With r²SCAN+rVV10, we obtain for TiCr₂Te₄ (space group C2/m) an average Bader charge of Cr of 0.97 e, an average Bader charge of Ti of 1.35 e and an average Bader charge of Te of -0.82 e.